DFT results

| crystal | case | theory | remark | length of the new Si-S bond in the product [Å] |
|---|---|---|---|---|
| SiOCH, modeled as methylated amorphous SiO2 with 2.8 Si-CH3 and 1.4 OH per nm² | reaction OH* + ethanedithiol → C2H5S2* + H2O (ethanedithiol = 1,2-ethanedithiol), 1.45 nm² supercell | r2SCAN+rVV10 | one patch of a glass that a learned potential made; the slab may have a lower form | 2.10 |
| amorphous Si3N4 with 4.3 NH2 and 4.3 NH per nm² | reaction NH2* + MeSH → SMe* + NH3 (MeSH = methanethiol), 1.16 nm² cell | r2SCAN+rVV10 | its edge-sharing tetrahedra may be unusually reactive; one patch of a glass that a learned potential made; the slab has a lower form | 2.16 |